DFT results

[LAK on r²SCAN geometries] amorphous gallium-zinc oxide (1:1 Ga:Zn), O atom (bonded to 2 Ga and 1 Zn at 1.84 to 1.98 Å), pristine, quenched model 6 (remark: such values missed their lab check; a learned potential made the glass): ¹⁷O NMR quadrupolar coupling parameter C_Q = 4.84 MHz
[r2SCAN meta-GGA] monoclinic HfO2 (P21/c), Zr on Hf's site next to interstitial N, charge -1, on the O site with 3 Hf at 2.04 to 2.14 Å, atom: Zr with 7 O at 2.05 to 2.34 Å and 1 N at 2.22 Å, part of the defect: QTAIM atomic charge of Zr in the ground state = 2.60 e